N_Si at the CoSi2(110)/Si(110) interface, 0.8×10¹⁴ per cm² | r2SCAN meta-GGA (remark: another sort of site lies lower; an idealized interface; this method failed its lab check) | electron Schottky barrier height shift, doped minus undoped: 0.03 eV
interstitial H at the Pd(001)/GaN(0001) interface, 1.42×10¹⁴ per cm² | r2SCAN meta-GGA (remark: a lone dopant may differ; an idealized interface; this method failed its lab check on Si and Ge) | electron Schottky barrier height shift, doped minus undoped: -0.02 eV
Ni in place of Ti at the interface of C54-TiSi2(311) on Si(111), 0.43×10¹⁴ per cm² | r2SCAN meta-GGA (remark: another sort of site lies lower; an idealized interface; this method failed its lab check) | electron Schottky barrier height shift, doped minus undoped: 0.01 eV
substitutional Se on the As site at the Au(001)/GaAs(001) interface, 1.56×10¹⁴ per cm² | HSE06 hybrid DFT (remark: a coarse k-mesh; a lone dopant may differ; an idealized interface; the same calculation in r2SCAN failed its lab check on Si and Ge) | electron Schottky barrier height shift, doped minus undoped: -0.35 eV